## MgAl2O4 spinel
r²SCAN+U, scaled to measurement results
r2SCAN+U photon energy of the ²E_g → ⁴A_2g line of tetravalent manganese: 1.88 eV

## RbInMo2O8 (P-3m1)
r²SCAN+U, scaled to measurement results
r2SCAN+U photon energy of the ²E_g → ⁴A_2g line of tetravalent manganese: 1.79 eV

## Al(OH)2Cl·2H2O (C2/c)
r²SCAN+U, scaled to measurement results
r2SCAN+U photon energy of the ²E_g → ⁴A_2g line of tetravalent manganese: 1.75 eV

## Cd2Nb2O7 (Fd-3m), ion: Mn4+
r²SCAN+U, scaled to measurement results
r2SCAN+U photon energy of the ²E_g → ⁴A_2g line of tetravalent manganese: 1.77 eV

## InAlO3 (C2/m)
r²SCAN+U, scaled to measurement results
r2SCAN+U photon energy of the ²E_g → ⁴A_2g line of tetravalent manganese: 1.91 eV